formula; method; remark; thermochemical threshold energy at 0 K [eV]
CuH⁻ + H dissociation channel of electron attachment to an isolated CuH₂ molecule; PBE0-D3(BJ)//ωB97X-D3(BJ); "not checked against measurements; the double hybrid and the other functionals disagree"; 0.86